DFT results

Crystal & Case & Theory & Remark & Result \\
\hline
bare (110) face of RuAl & C atom (bonded to 3 H and N; one of 4 alike) of intact adsorbed SiMe2(NMe2)2, θ = 1.00 nm⁻² & r2SCAN ΔSCF on r2SCAN+rVV10 geometries & its lab check passed, but had no case like this; the hole is probably overscreened in this small cell & core-level C 1s binding energy (from the Fermi level, calibrated to one measured line) 285.91 eV \\
amorphous InGaZnO4 & O atom (bonded to 1 Ga and 2 Zn; 3.00 Å from the defect) at an O vacancy holding one H (charge +1; as H on metal; the missing O was bonded to 1 In, 1 Ga and 1 Zn; nearest metals Ga at 1.8 Å, Zn at 2.1 Å, In at 2.4 Å, Zn at 3.0 Å and Ga at 3.5 Å) & DFT (r2SCAN) & such values missed their lab check; a learned potential made the glass; includes a lasting rearrangement of the glass & quadrupole coupling C_Q of ¹⁷O 4.64 MHz; field-gradient asymmetry η 0.66 \\
reaction Al(acac)I2* → Al(acac)I* + I* on Al-terminated θ-CuAl2(001) & acac: acetylacetonate & harmonic transition-state theory on RPBE//rev-vdW-DF2 & an adsorbate has partly split & log10 of the forward rate constant in s⁻¹ (200 °C) 11.7; log10 of the forward rate constant in s⁻¹ (300 °C) 11.8; log10 of the forward rate constant in s⁻¹ (400 °C) 11.9 \\
gaseous SnHBr & name: bromohydridotin & ωB97M-V//ωB97X-D3(BJ) & - & Sn 5p share of the extra electron's orbital in the relaxed anion 93 %; Br 4p share of the extra electron's orbital in the relaxed anion 6 %; root-mean-square radius of the extra electron's orbital in the relaxed anion 2.1 Å \\